First-principles data

clean wurtzite ZnO(10$\bar{1}$0), Mo atom (in F5Mo; bonded to 5 F, and to O of the surface) of reacted MoF6 (split into F5MoO (with O from the slab, on Zn) and F (on Zn)), adsorption density 0.75 nm⁻²; r2SCAN+rVV10 (remark: other products may be lower); shortest bond length Mo-F: 1.83 Å; longest bond length Mo-F: 2.09 Å; bond length Mo-O (to the surface): 1.66 Å; height above the adsorbate-free surface's top heavy atom: 3.3 Å